Calculated properties

| crystal | symmetry | functional | remark | result |
|---|---|---|---|---|
| hexagonal TaV$_2$N$_3$ | P6$_3$mc, no. 186 | HSE06 | - | calculated band gap 0.00 eV |
| ThCr2Si2-type BaRu$_2$As$_2$ | - | r2SCAN | - | energy of formation -0.82 eV per atom |
| rhombohedral BaCdS$_2$O$_8$ | R$\bar{3}$, no. 148 | LDA | doubtful: it includes the strain energy of another functional's geometry | energy of formation -2.17 eV per atom |
| Mo4GeC2Sb | P-6m2 | PET-OMAD-S (machine-learned potential) | - | energy of formation -0.08 eV per atom |